## triclinic LiPbP<sub>3</sub>O<sub>9</sub> (P-1, #2)
r²SCAN results
density: 4.21 g/cm³
energy above competing phases: 1 meV/atom
cohesive energy: 5.15 eV/atom

## GeSi alloy (Si fraction: 50%, dopant: Ga, doping level: 10^18.7/cm³, growth temperature: 900 °C)
VASP (PBEsol) results
log10 of the holes per cm³: 18.73
supersaturation: -0.684 eV

## trigonal LiThCu<sub>2</sub>P<sub>2</sub> (P-3m1, #164), (0001) facet
r²SCAN results
work function: 2.60 eV

## HfCo2Ge2 (I4/mmm)
r²SCAN results
density: 10.36 g/cm³
energy above competing phases: 109 meV/atom
cohesive energy: 5.04 eV/atom
states at Fermi level: 0.47 per eV per atom

## monoclinic ThSnF<sub>6</sub> (P2<sub>1</sub>/m, #11)
r2SCAN+rVV10 results
volume: 14.0 Å³/atom

## rhombohedral Li<sub>3</sub>Sr<sub>3</sub>Zn<sub>2</sub>P<sub>2</sub> (R3m, #160), (0001) facet
RPBE results
adsorption energy of N by RPBE: -0.50 eV

## CaAuPb (Pnma), (210) surface
r²SCAN results
surface energy: 0.67 J/m2

## monoclinic GaRuCl<sub>5</sub> (C2/c, #15)
HSE06 results
calculated band gap: 2.39 eV

## H|Ge4|H at +0.8% strain with 18×10¹² holes per cm²
Quantum ESPRESSO (PBE, charged gate) results
Stark shift of the gap: -34 meV
gate voltage: -1.25 V

## orthorhombic SrCaPdO<sub>3</sub> (Imm2, #44), (1 1 0) facet
r2SCAN+rVV10 results
work function: 3.90 eV

## tetragonal ReRh<sub>2</sub>Pt (P4mm, #99)
r²SCAN results
remark: the magnetic order is undecided
lead of parallel spins over the best other order: 0.0 meV per magnetic atom

## orthorhombic AcTlGe (Imma, #74)
r²SCAN results
volume: 29.6 Å³/atom

## orthorhombic Y<sub>3</sub>Cu<sub>4</sub>Si<sub>4</sub> (Immm, #71), (1 2 1) facet
PET-MAD (on structures that it relaxed, not DFT) results
barrier to splitting gaseous H2 by a learned potential, which relaxed the structures: 0.22 eV
barrier to splitting adsorbed H2 by a learned potential, which relaxed the structures: 0.35 eV

## hexagonal LaHBr<sub>2</sub> (P6<sub>3</sub>/mmc, #194)
r2SCAN+D3 results
density: 4.86 g/cm³
energy above competing phases: -44 meV/atom

## tetragonal Lu<sub>2</sub>HfO<sub>4</sub>I<sub>2</sub> (I4/mmm, #139)
r2SCAN+D4 results
formation energy: -3.18 eV/atom

## HT-TiPtGe (Pnma, #62)
r²SCAN results
formation energy: -0.84 eV/atom